DFT results

* MoWS<sub>2</sub>Te<sub>2</sub>, two-dimensional crystal: HISS (remark: doubtful) E<sub>vac</sub> − E<sub>CBM</sub> 3.3 eV
* SnPb<sub>5</sub>S<sub>6</sub> in No. 10: r²SCAN heat of formation -0.6 eV per atom
* gallium(II) selenide (GaSe) in No. 12, two-dimensional crystal, N = 2 layers: SOGGA E<sub>vac</sub> − E<sub>CBM</sub> 3.7 eV [experiment: GaSe (phase not stated): electron affinity 3.35 eV]
* Al2SSe2 in Imm2: HISS theoretical direct band gap 3.713 eV, harmonic mean of the directional hole effective masses 1.160 m₀
* BiScMg<sub>2</sub>O<sub>6</sub> in No. 146, Sb at the Bi position, substitution level 1/4: r²SCAN (remark: doubtful) substitution energy E<sub>sub</sub> -2.5 eV
* cadmium cyanamide (CdCN<sub>2</sub>) in No. 166, Lu at the Cd position, substitution level 1/13: PBEsol theoretical maximum gap around the Fermi energy 2.323 eV, theoretical E<sub>LUMO</sub> − E<sub>HOMO</sub> 0.000 eV
* LaRh2Zn3 in P6/mmm: r²SCAN+SOC density of states within about 0.4 eV of the Fermi energy 0.492 states/eV per atom
* W<sub>3</sub>Ta<sub>2</sub>(110) slab in No. 123, 9.0 Å thick layer: r²SCAN ⟨d<sub>NN</sub>⟩ 2.717 Å, geometric slab thickness excluding atomic radii 6.769 Å, smallest interatomic separation 2.651 Å
* Co<sub>2</sub>CaSb<sub>2</sub> in No. 139: HSE06 total magnetic moment per atom 0.6 μ_B/atom
* RhLaMgGe<sub>2</sub> in No. 119, Sr at the La position, substitution level 1/5: AM05+SOC density of states within about 0.4 eV of the Fermi energy 0.564 states/eV per atom
* PtMg<sub>2</sub>SrGe in No. 107: PBEsol bulk modulus B 61 GPa
* Al<sub>2</sub>Ga<sub>6</sub>P<sub>5</sub>Sb<sub>3</sub> in No. 160: r²SCAN heat of formation -0.3 eV per atom
* BaSiTe<sub>3</sub>(100) slab in No. 2, 22.6 Å thick layer: PBEsol+D3(BJ) ionisation energy 4.7 eV
* VNa<sub>3</sub>Br<sub>6</sub>(100) slab in No. 5, 10.1 Å thick layer: r²SCAN (remark: doubtful: the cells may differ in a second way, such as a distortion that only some of them made, so their differences needn't come from the stated change) surface energy 0.2 J/m²
* PdCoGe<sub>2</sub>Si<sub>2</sub> in No. 160: r²SCAN unit-cell parameter a 3.951 Å, c 20.16 Å, mass per unit volume 6.704 g cm⁻³, ⟨d<sub>NN</sub>⟩ 2.377 Å, smallest interatomic separation 2.315 Å
* Mn<sub>2</sub>NbHf in No. 123: PBEsol longitudinal wave velocity of the polycrystalline aggregate 5.354 km s⁻¹, S-wave velocity of the polycrystalline material 2.740 km s⁻¹, Θ<sub>D</sub> (elastic) 374.9 K